Compound; System; Theory; Remark; Shortest distance from Ga to N [Å]; Mean change in the bond vectors far from the dopants [Å]
substrate-free film of 7 cation layers cut parallel to (0001) from a wurtzite-type ZnO crystal (P63mc); 2×2 cell, with 2 × (OH⁻ added on the positive face and H⁺ added on the negative face), doped with 1 Ga for Zn and 1 N for O per 36 Å² cell, dopants in the outermost cation layer at the polarization's positive face; r2SCAN+rVV10; not checked against measurements; 3.72; 0.01